Simulation summary

Q: What does PBEsol at r²SCAN's lattice give for the C_B-O_N complex in c-BN (charge -1, Cs symmetry, atom: the defect's C, with 2 N and 1 B as neighbours)?
A: The highest local vibrational mode (LVM) frequency with only this atom allowed to move is 1024 cm-1.

Q: What does r2SCAN meta-GGA give for the Ca_Ga-P_N complex in wurtzite GaN (charge 0, C3v symmetry, atom: the defect's P, with 3 Ga and 1 Ca as neighbours)?
A: The highest local vibrational mode (LVM) frequency with only this atom allowed to move is 421 cm-1, the Einstein-oscillator wavenumber ν̃_E for one atom vibrating along its second-stiffest axis in an otherwise rigid lattice is 418 cm-1 and the Einstein wavenumber along the softest principal axis (all other atoms fixed) is 318 cm-1.

Task: estimate the r2SCAN meta-GGA result for the B_C-Mg_C complex in cubic diamond (C) (charge +1, C3v symmetry, atom: the defect's B, with 3 C and 1 Mg as neighbours).
Answer: highest local vibrational mode (LVM) frequency with only this atom allowed to move 1001 cm-1, Einstein-oscillator wavenumber ν̃_E for one atom vibrating along its second-stiffest axis in an otherwise rigid lattice 996 cm-1 and Einstein wavenumber along the softest principal axis (all other atoms fixed) 928 cm-1

Q: What does r2SCAN meta-GGA give for the P_Te-H_i complex in zinc-blende ZnTe (charge 0, C3v symmetry, atom: the defect's H, with 1 P as neighbours) (remark: the defect has a further local mode, which wasn't calculated)?
A: The highest local vibrational mode (LVM) frequency with only this atom allowed to move is 2197 cm-1, the Einstein-oscillator wavenumber ν̃_E for one atom vibrating along its second-stiffest axis in an otherwise rigid lattice is 508 cm-1 and the Einstein wavenumber along the softest principal axis (all other atoms fixed) is 508 cm-1.

Task: estimate the r2SCAN meta-GGA result for the N_O-Zr_Al complex in corundum (Al2O3) (charge 0, C1 symmetry, atom: the defect's N, with 3 Al and 1 Zr as neighbours).
Answer: highest local vibrational mode (LVM) frequency with only this atom allowed to move 901 cm-1, Einstein-oscillator wavenumber ν̃_E for one atom vibrating along its second-stiffest axis in an otherwise rigid lattice 738 cm-1 and Einstein wavenumber along the softest principal axis (all other atoms fixed) 529 cm-1

Q: What does r2SCAN meta-GGA give for Ga on Al's site next to Si on Al's site in wurtzite AlN (space group P63mc) (charge +1, C1 symmetry, atom: the defect's Si, with 4 N as neighbours)?
A: The highest local vibrational mode (LVM) frequency with only this atom allowed to move is 559 cm-1, the Einstein-oscillator wavenumber ν̃_E for one atom vibrating along its second-stiffest axis in an otherwise rigid lattice is 555 cm-1 and the Einstein wavenumber along the softest principal axis (all other atoms fixed) is 539 cm-1.

Task: estimate the HSE06 at r²SCAN's lattice result for the S_O-Sr_Hf complex in baddeleyite-type HfO2 (charge +2, at a 3-fold site of O, C1 symmetry, atom: the defect's S, with 2 O, 4 Hf and 1 Sr as neighbours).
Answer: highest local vibrational mode (LVM) frequency with only this atom allowed to move 566 cm-1

Q: What does HSE06 at r²SCAN's lattice give for Al on Si's site next to interstitial Cr in diamond cubic Si (space group Fd-3m) (charge 0, C3v symmetry, atom: the defect's Al, with 4 Si and 1 Cr as neighbours)?
A: The Einstein frequency along the stiffest axis (all other atoms fixed, 64-site supercell, single k-point) is 444 cm-1.

Task: estimate the r2SCAN meta-GGA result for Si on In's site next to a vacancy of In in bixbyite In2O3 (space group Ia-3) (charge -2, C1 symmetry, atom: the defect's Si, with 4 O as neighbours).
Answer: highest local vibrational mode (LVM) frequency with only this atom allowed to move 646 cm-1, Einstein-oscillator wavenumber ν̃_E for one atom vibrating along its second-stiffest axis in an otherwise rigid lattice 614 cm-1 and Einstein wavenumber along the softest principal axis (all other atoms fixed) 508 cm-1

Q: What does r2SCAN meta-GGA give for the B_Si-B_Si complex in 3C-SiC (space group No. 216) (3C polytype, charge -1, Cs symmetry, atom: the defect's B with the shorter distance to its nearest C, with 3 C as neighbours)?
A: The highest local vibrational mode (LVM) frequency with only this atom allowed to move is 719 cm-1, the Einstein-oscillator wavenumber ν̃_E for one atom vibrating along its second-stiffest axis in an otherwise rigid lattice is 716 cm-1 and the Einstein wavenumber along the softest principal axis (all other atoms fixed) is 496 cm-1.

Task: estimate the r2SCAN meta-GGA result for Li on Ga's site next to N on O's site in β-Ga2O3 (space group C2/m) (charge +1, at a 3-fold site of O and a 4-fold site of Ga, C1 symmetry, atom: the defect's Li, with 4 O, 1 N and 1 Ga as neighbours).
Answer: highest local vibrational mode (LVM) frequency with only this atom allowed to move 663 cm-1, Einstein-oscillator wavenumber ν̃_E for one atom vibrating along its second-stiffest axis in an otherwise rigid lattice 447 cm-1 and Einstein wavenumber along the softest principal axis (all other atoms fixed) 368 cm-1